First-principles data

| Compound | Symmetry | Case | Theory | Remark | Result | experiment |
|---|---|---|---|---|---|---|
| Ag1 In1 Te3 Zn1(110) | I-42d | - | DFT-r2SCAN | - | surface formation energy 0.28 J/m2 | - |
| ordered GaSb0.5As0.5 | I-42d | gap: HSE06, wavelength: 589, thickness: 500 | an independent-particle absorption spectrum (r2SCAN, shifted to HSE06's gap) | - | calculated optical absorption edge minus bandgap 0.10 eV; real part of the complex refractive index at 589 nm 4.21; birefringence at 589 nm 0.020 | - |
| Zn3BeS4 | R3m | - | ensemble Monte Carlo (on r2SCAN's valleys corrected by HSE06) | - | drift velocity of electrons in an electric field of 100 kV/cm 1.36 10⁷ cm/s | - |
| Cu1 Rh2 Zr1 | Fm-3m | - | DFT-r2SCAN | - | elastic shear modulus 48 GPa; modulus of elasticity 133 GPa | - |
| ZnNbO3F | P21/m | - | r2SCAN+U | - | calculated band gap 3.94 eV | - |
| cesium metatitanate | Cmcm | - | DFT-HSE06 | without LO-TO splitting | ω_max(Γ) 796 cm^-1 | - |
| C1 S4 Sc5 | I4/m | - | DFT-r2SCAN | - | elastic shear modulus 73 GPa; modulus of elasticity 178 GPa | - |
| Ag2 S4 Sn1 Sr1 | I222 | - | a fit to the RPA's screening (on r2SCAN's bands) | - | screening parameter 1.26 Å⁻¹ | - |
| Ge1 Se3 Y4 | I4/mmm | - | DFT-r2SCAN | - | density 5.66 g cm⁻³; signed distance to the hull of all other phases (positive above) -3 meV atom⁻¹; E_coh per atom 5.37 eV/atom; Fermi-level density of states 0.33 per eV per atom | - |
| ordered Mg0.8Zn0.2Se | P2_1 | - | DFT-r2SCAN | - | elastic shear modulus 19 GPa; modulus of elasticity 51 GPa | - |
| Sr2Y2O5 | Cmce | (110) surface | DFT-r2SCAN | perhaps lowered by a distortion | surface formation energy 1.13 J/m2 | - |
| Fe7Ti3O15 | P-1 | - | r2SCAN+U | the magnetic order is undecided | largest atomic magnetic moment 3.90 μB; magnetization 0.18 T; magnetic energy difference ΔE = E_other − EFM (lowest-energy other order) -143 meV per magnetic atom | - |
| Nb1 Ti8 | P6/mmm | - | r2SCAN+rVV10 | - | largest atomic magnetic moment 0.60 μB; magnetization 0.00 T; absolute DOS spin polarization at EF 0.00 %; magnetic energy difference ΔE = E_other − EFM (lowest-energy other order) -8 meV per magnetic atom | - |
| B-type Sc2O3 | C2/m | - | DFT-r2SCAN | - | r2SCAN Boltzmann-transport lattice thermal conductivity κl along the best-conducting direction at 300 K 7.79 W m⁻¹ K⁻¹ | - |
| Sc2Ir | Fd-3m | - | DFT-r2SCAN | - | net spin moment 0.00 μB/atom | - |
| ordered ZnTe0.5Se0.5 | I-42d | - | full matrix elements in PBEsol, on HSE06's bands | - | μe from full e–ph matrix elements 1000 cm²/(V s); μh from full matrix elements 95 cm²/(V s) | - |
| Cs2Ti4O9 | C2/m | - | DFT-r2SCAN | - | calculated band gap 3.51 eV | - |
| Hf1 N4 Y3(010) | Cmmm | - | DFT-r2SCAN | - | surface formation energy 1.27 J/m2 | - |
| mu-Nb6Co7 | R-3m | - | r2SCAN+rVV10 | - | elastic shear modulus 83 GPa; modulus of elasticity 221 GPa | - |
| Lu1 O4 Pa1 | P4/mmm | - | G₀W₀@r2SCAN | - | calculated minimum direct gap minus fundamental gap from G0W0, excluding exciton binding 0.22 eV | - |
| Al4 La1 Mg8(112) | I4/mmm | - | DFT-r2SCAN | - | surface formation energy 0.84 J/m2 | - |
| orthorhombic Ca2Si | Pnma | - | DFT-HSE06 | - | calculated min. direct gap 0.68 eV | band gap 0.9 eV (298 K) |
| defect chalcopyrite ZnGa2Te4 | I-4 | (101) surface | DFT-r2SCAN | - | surface formation energy 0.37 J/m2 | - |
| As1 Te5 Zr4 | C2/m | - | r2SCAN+rVV10 | - | volume per atom 27.2 Å³/atom | - |